Computed values

With optB86b-vdW on r²SCAN geometries, we obtain for interstitial Ti in cubic ZrC (zirconium monocarbide) (space group Fm3̄m) (remark: not checked against measurements) a solution energy of Ti relative to bulk Ti of 6.15 eV. With HSE06 at r²SCAN's lattice, we obtain for a Si atom occupying a Ge lattice site paired with a Si atom occupying a Ge lattice site in alpha-quartz germania (charge 0, C1 symmetry, local vibrational mode: the highest of 16) (remark: its lab check passed, but had no case like this) a ν_harm of 1108 cm^-1. Calculations on a surface Ti atom (bonded to 5 N, and to O of the adsorbate; 0.1 Å below the adsorbate-free surface's top heavy atom; one of 4 alike) beside the adsorbed product of the step CCTBA → CO* + C11H10Co2O5* (CCTBA dissociates at its Co-C bond) on TiN(100) (clean surface) (adsorption density 0.86 nm⁻²) with r²SCAN ΔSCF on r²SCAN+rVV10 geometries (remark: its lab check passed, but had no case like this; the product may have lower forms) yield an EB(Ti 2p3/2) − EB(substrate Ti 2p3/2) of 0.29 eV, a Ti 2p3/2 CLS in the initial-state approximation, relative to the substrate peak of 0.36 eV and a final-state component of the Ti 2p3/2 CLS (referenced to the substrate line) of -0.07 eV. With LC-ωPBE-D3(BJ)/SMD//B3LYP-D4, we obtain for the aqueous cleavage of the Si-C bond of SiF3-CH2SiH3 (a cluster model of SiC or SiCO) by two HF (3 further explicit waters, etchant at 1 mol/L, its parts already together, associative path) (remark: this method missed its lab check; the change with temperature is unreliable) a log10 of the per-bond transition state theory rate in s⁻¹ at 80 °C with 1 M preformed etchant complex of -9.9.